DFT results

* InGaZnO4 with an amorphous structure, Zn atom (neighbours O at 2.00, 2.12, 2.14 and 2.15 Å; H at 1.72 Å; nearest metal In at 3.07 Å; 1.72 Å from the defect) at an O vacancy holding two H (charge +2; as one H on metal and a hydroxyl; the missing O was bonded to 2 Ga and 1 Zn; nearest metals Ga at 2.0 Å, Zn at 2.1 Å, Ga at 2.5 Å, Ga at 3.1 Å and In at 3.4 Å): r2SCAN ΔSCF (remark: not checked against measurements; a learned potential made the glass; without the cell's charged background, about 0.2 eV higher per unit of positive charge) core-level Zn 2p binding-energy shift (relative to its element's mean in the defect-free film) 0.15 eV